DFT results

Task: estimate the PBEsol result for CdHgZn6Te7Se in Cm.
Answer: formation energy -0.36 eV/atom

Q: What does r2SCAN give for GaB4As4Sb in I-4?
A: The formation energy is -0.01 eV/atom.

Q: What does r2SCAN give for a 2D form of ZrSn2PtSe8 in C2 (1 layer) (remark: doubtful: it includes the strain energy of another functional's geometry)?
A: The formation energy is -0.66 eV/atom.

Q: What does PET-MAD-S 1.6 (machine-learned potential) give for Sn4PbHgSe6 in C2/m?
A: The formation energy is -0.41 eV/atom.

Task: estimate the BEEF-vdW result for Hf3SnSe6Te2 in Cm (remark: doubtful: it includes the strain energy of another functional's geometry).
Answer: formation energy -0.93 eV/atom

Task: estimate the HSE06 result for Mg4YPt5 in P4/mmm (remark: doubtful: it includes the strain energy of another functional's geometry).
Answer: formation energy -1.01 eV/atom

Task: estimate the HSE06 result for BiSb3V4O16 in P2.
Answer: formation energy -1.94 eV/atom

Task: estimate the PET-MAD-S 1.6+D3(BJ) (machine-learned potential) result for a 2D form of 12H polytype of CdI2 in P-3m1 (1 layer).
Answer: formation energy -0.89 eV/atom

Task: estimate the PBEsol result for Ga2AlAs3 in C2.
Answer: formation energy -0.35 eV/atom

Task: estimate the r2SCAN result for Zn2Ge2SbP3 in C2.
Answer: formation energy -0.19 eV/atom

Q: What does PET-OMat-S (machine-learned potential) give for Mg2HgZnSe4 in I-4?
A: The formation energy is -0.84 eV/atom.

Q: What does r2SCAN give for Fe2CoPt3 in P2/m?
A: The formation energy is -0.29 eV/atom.

Q: What does PBEsol give for Ba2Se3S in P1?
A: The formation energy is -1.42 eV/atom.

Task: estimate the MS-B86bl result for Zr4TiPt in Amm2 (remark: doubtful: it includes the strain energy of another functional's geometry).
Answer: formation energy -0.33 eV/atom

Q: What does r2SCAN give for TaNbV2Ni12 in Fmm2?
A: The formation energy is -0.25 eV/atom.

Q: What does PBEsol give for Mg3Ir2PdIn3 in P-62m?
A: The formation energy is -0.32 eV/atom.

Q: What does HSE06 give for Ni2AuZn in I-4m2 (remark: doubtful: it includes the strain energy of another functional's geometry)?
A: The formation energy is -0.04 eV/atom.

Task: estimate the LDA result for Sb6STe8 in Cm (remark: doubtful: it includes the strain energy of another functional's geometry).
Answer: formation energy -0.12 eV/atom

Task: estimate the HSE06 result for BaSrCa2Te8 in P422.
Answer: formation energy -1.26 eV/atom

Task: estimate the HSE06 result for AlB2-type BaGa2 (remark: doubtful: it includes the strain energy of another functional's geometry).
Answer: formation energy -0.52 eV/atom

Task: estimate the PET-OMAD-S (machine-learned potential) result for Li4Si2Se3S3 in P1.
Answer: formation energy -0.97 eV/atom

Q: What does PBEsol give for Zn4SeS3 in Cm?
A: The formation energy is -0.77 eV/atom.

Task: estimate the r2SCAN result for BaHfS3 in R-3c.
Answer: formation energy -2.16 eV/atom

Q: What does HSE06 give for Pt8ZnCd5Al2 in Amm2?
A: The formation energy is -0.64 eV/atom.

Q: What does r2SCAN give for Y2PdGa in Fm-3m?
A: The formation energy is -0.78 eV/atom.

Task: estimate the BEEF-vdW result for ZrTaCo2Ni2 in Imm2.
Answer: formation energy -0.24 eV/atom

Q: What does optB88-vdW give for A15 Nb3Au (remark: doubtful: it includes the strain energy of another functional's geometry)?
A: The formation energy is -0.07 eV/atom.

Q: What does HSE06 give for InGa2As3 in C222_1?
A: The formation energy is -0.42 eV/atom.

Q: What does HSE06 give for Mg4Zn3O7 in Imm2?
A: The formation energy is -2.21 eV/atom.

Q: What does vdW-DF-cx give for Pt2AuCu in P6_3/mmc (remark: doubtful: it includes the strain energy of another functional's geometry)?
A: The formation energy is -0.04 eV/atom.

Q: What does PBEsol give for GaAl2P3 in Cc?
A: The formation energy is -0.52 eV/atom.

Q: What does HSE06 give for KAlC2O6 in R-3?
A: The formation energy is -2.02 eV/atom.